DFT results

The reaction CH3* + H* → CH2* + H2(g) (elimination from an adsorbed fragment; the group's H leaves with the other site's H) at two neighbouring atoms of a step's edge (C-CH3 and C-H) on 4H-SiC(0001) with bilayer-height steps and H termination away from the reaction site (2.62 nm² cell) was studied in transition-state theory on HSE06-D3(BJ)//r²SCAN+rVV10 with a ωB97M-V cluster correction (remark: not checked against measurements; a lower path may exist; the saddle may be that of another motion), where its log10 of the rate constant in s⁻¹ at 1100 °C equals -0.3, its log10 of the rate constant in s⁻¹ at 1350 °C equals 2.2 and its log10 of the rate constant in s⁻¹ at 1600 °C equals 4.1.
an antiparallel-stacked AlTe bilayer (GaSe structure) in AbbA/BaaB stacking (sites lettered from the bottom, anions in capitals) was studied in LDA (remark: not checked against measurements), where its VBM energy with the top-side vacuum level set to zero equals -5.182 eV and its conduction band minimum relative to the top vacuum level equals -3.978 eV.